PBE predicts that TaW₂ (010) [#69] (9.2 Å film) has a mean nearest-neighbour distance of 2.742 Å, a slab thickness d between the centres of the outermost atoms of 6.976 Å and a closest atom–atom distance of 2.706 Å.
PBEsol predicts that a neutral Ta self-interstitial (Taᵢ) in Hf₃TaTi₄Si₈ [#6] (32-atom cell, from the pure elements) has a formation enthalpy of 5.08 eV.
LDA predicts that NaGeSiN₃ [#8] has an atomic volume of 11.2 Å³ per atom.
PBEsol predicts that NaFeAs (100) [#129] (9.7 Å film) (remark: doubtful) has a mean nearest-neighbour distance of 2.499 Å, a slab thickness d between the centres of the outermost atoms of 8.612 Å and a closest atom–atom distance of 2.253 Å.
rev-vdW-DF2 gives P substituting for S (P_S) (next to 3 Mo) in TiMoS₄ [#187] (1 in 16) a DOS near E_F (about ±0.4 eV) of 0.362 states/eV per atom.
r²SCAN gives a neutral vacancy on the Zn sublattice (V_Zn) (site 5 of 5) in MgZn₅S₃Te₃ [#6] (24-atom cell) a mean radial displacement of the defect's first coordination shell (positive outward) of -0.136 Å and a maximum atomic displacement in the host lattice of 0.201 Å.
PET-OMat-S (machine-learned potential) gives PtPdSn₈ [#21] a bulk modulus of 50 GPa.
PBEsol gives Ag2Au3In5 [Pm] a formation enthalpy of -0.11 eV per atom.
PBE gives Bi substituting for Pb (Bi_Pb) in a sheet of PbFI (under +1.5% of biaxial strain in its plane, 1 in 8) a total magnetic moment per cell of 1 μB and a maximum local spin moment of 0.307 μB.
PBEsol predicts that Cu₂CdTiS₄ (100) [#121] (13.6 Å film) has a mean nearest-neighbour distance of 2.260 Å, a slab thickness d between the centres of the outermost atoms of 13.79 Å and a closest atom–atom distance of 2.143 Å.
PBE predicts that Cl substituting for O (Cl_O) in SrCu₂O₂ [#70] (1 in 12) has an a-axis lattice constant of 7.920 Å, a lattice parameter b of 7.860 Å, a lattice parameter c of 10.14 Å, an average of the 2 shortest interatomic distances from the doping site of 2.447 Å and a relative change in volume per atom of 3.785 %.
LDA gives TiVCo₂Si₂ (100) [#31] (7.2 Å film) an electron work function of 4.74 eV.